compound, case, theory, remark, "E_rel of OH next to two trapped electrons (charge -1, hydride taken as zero) [eV]"
interstitial hydrogen in amorphous indium gallium oxide (In:Ga = 1:1), averaged over sites, r2SCAN meta-GGA, "a learned potential made the glass; not checked against measurements; some of its traps are shallow in r2SCAN, and may ionise in a larger cell", -0.35